Simulation summary

Within HSE06 ΔSCF on r²SCAN+rVV10 geometries, an F atom (in C5HF6O2; bonded to C; F-C 1.32 Å; one of 2 alike) of reacted hexafluoroacetylacetone (enol) (split into C5HF6O2 (on Hf) and H (on O)) on fluorinated monoclinic HfO2(001), with 7.6 bridging F per nm² (coverage 0.95 per nm²) (remark: not checked against measurements; one of several forms of this termination; the surface is metastable, as it has a lower form; other products may be lower) is found to have a F 1s binding energy shift with respect to F bonded to C in Hhfac vapor, average of 3 like atoms of -0.33 eV.